Simulation summary

r2SCAN run on Sr₂ZnTiO₅ [#46] finished: net magnetic moment = 0.00 μB per atom
r2SCAN run on Fe₃Co₈Ni₁₂B₆ [#225] finished: density = 8.39 g/cm³, energy above competing phases = 52 meV/atom, cohesive energy = 5.17 eV/atom, states at Fermi level = 0.75 per eV per atom
r2SCAN run on antifluorite Li2S [Fm-3m] finished: shear modulus = 35 GPa, Young's modulus = 83 GPa
r2SCAN run on KTh₂(AsO₄)₃ [#15] finished: density = 5.82 g/cm³, energy above competing phases = -39 meV/atom, cohesive energy = 5.53 eV/atom
r2SCAN run on Lu2Ge2O7 [P41212], (100) surface finished: surface energy = 1.55 J/m²
r2SCAN+rVV10 run on silicon monotelluride [#14] finished: density = 4.46 g/cm³, energy above competing phases = 58 meV/atom, cohesive energy = 3.68 eV/atom
HSE06 run on CsMgBi [#129] finished: calculated band gap = 1.13 eV
HSE06 run on orthorhombic zinc germanium nitride [#33], carriers: holes finished: hole mass in HSE06, in the lightest direction = 0.75 mₑ, hole mass in HSE06, in the heaviest direction = 2.17 mₑ, assured density-of-states mass of the holes in HSE06 = 1.57 mₑ, complexity factor of the holes in HSE06 = 1.4, assured complexity factor of the holes in HSE06 = 1.4, least vertical distance from the holes' band to the next, near its edge, in HSE06 = 0.02 eV
HSE06 run on BaYCuTe3 [Cmcm] finished: calculated band gap = 1.22 eV
r2SCAN run on Fe3Co4Ge [P4/mmm] finished: largest atomic moment = 3.15 μB, magnetisation = 1.99 T, size of the spin polarisation at Fermi level = 28 %, lead of parallel spins over the best other order = 191 meV per magnetic atom
r2SCAN+rVV10 run on Rh5Zn2In5 [Pmn21], (121) surface (remark: perhaps lowered by a distortion) finished: surface energy = 1.40 J/m²
r2SCAN+rVV10 run on Li3Cd20VSe24 [R3] finished: density = 5.30 g/cm³, energy above competing phases = 47 meV/atom, cohesive energy = 2.85 eV/atom
r2SCAN run on (100) antiperovskite Ni₃ZnC surface (remark: on the NiZn side of (100), next to Ni and Zn) finished: energy of H2's fragments side by side in r2SCAN = -0.60 eV
r2SCAN run on OsTaO₆ [#225] finished: formation energy = -1.87 eV per atom
r2SCAN run on S₄O₁₁ [#4] finished: shear modulus = 5 GPa, Young's modulus = 12 GPa
LDA run on Mg₂Rh₂Hg [#63] finished: volume = 15.3 Å³ per atom
the study of adsorption in HSE06 (starting from r2SCAN's structures) run on (0001) Na₂Mg₃W₅N₁₀ surface [#160] (remark: on one of two sides that nearly tie) finished: adsorption energy of H by HSE06 = -1.63 eV, adsorption energy of H less that of Cl by HSE06 = -0.24 eV
r2SCAN run on CaCdFeAlO₅ [#19] finished: bulk modulus = 147 GPa
the study of a defect (r2SCAN, against HSE06's band edges) run on Y₃ZnPO₃F₂ [#166], interstitial hydrogen finished: defect's formation energy in mid-gap, under the growth that favours it = 0.59 eV
RPBE run on (001) La₅ThAlGe₅ surface [#11] finished: adsorption energy of N by RPBE = -1.34 eV
r2SCAN run on Hf₇Ge₁₆SiO₄₈ [#3] finished: calculated band gap = 4.43 eV
r2SCAN+rVV10 run on RaMgF₄ [#63] finished: formation energy = -4.02 eV per atom
r2SCAN run on (101) dimolybdenum phosphide surface [#62] finished: surface energy = 1.93 J/m²
r2SCANh run on YCd₂AsSe₂ [#164] finished: net magnetic moment = 0.00 μB per atom